DFT results

LiCa3RuO6 (R-3c) / HSE06 / Δn at 193 nm (HSE06 bands) 0.096 / refractive index n at 193 nm from the HSE06 band structure 2.40
ZrFe3Si2 (Pmmn), wavelength: 633, thickness: 10 / r²SCAN, from the optical spectrum / Drude plasma frequency 2.10 eV